Simulation summary

Compound  Space group  System  Theory  Result
Cs<sub>2</sub>MoF<sub>6</sub>  P-3m1, No. 164  neutral hydrogen interstitial, calculated in a cell of 27 atoms  GGA-PBEsol  average DOS within approximately ±0.4 eV of the Fermi level 0.359 states/eV per atom; spin polarization near the Fermi level 100 %; total spin magnetic moment of the cell 7 μB; largest atomic spin magnetic moment 1.450 μB
fluorite-type PtSn<sub>2</sub>  Fm-3m, No. 225  -  HSE  average DOS within approximately ±0.4 eV of the Fermi level 0.291 states/eV per atom
TiRu4Ge3  Pmmm  -  DFT-LDA  calculated bandgap 0.00 eV
Sc<sub>2</sub>ZrGa<sub>2</sub> (100)  P4/mbm, No. 127  film thickness 11.4 Å  r2SCAN+SOC  average DOS within approximately ±0.2 eV of the Fermi level 1.128 states/eV per atom
ScIrGa<sub>2</sub>  Cmcm, No. 63  -  PET-MAD-S 1.6 (machine-learned potential)  lowest Γ-point phonon frequency excluding acoustic modes (imaginary reported as negative) 73.81 1/cm
BaSi2  P4332  neutral Ba vacancy, 48-atom cell, Ba-rich  GGA-PBEsol  ΔE<sub>f</sub> 2.95 eV
VCr (010)  Cmmm, No. 65  film thickness 6.2 Å  LDA (VWN)  average DOS within approximately ±0.2 eV of the Fermi level 1.270 states/eV per atom
TiV<sub>2</sub>WN<sub>2</sub> (100)  Imm2, No. 44  film thickness 7.9 Å  rev-vdW-DF2  calculated bandgap 0.00 eV